Task: estimate the RPBE on r²SCAN geometries result for Be substituted at the Ru position in non-crystalline Ru70Ta30 (sample mean, one value per site) (remark: not checked against measurements; a learned potential made the glass; sites were chosen for an easy hop of the host's atom).
Answer: activation barrier for a jump into an adjacent vacant Ru site 0.35 eV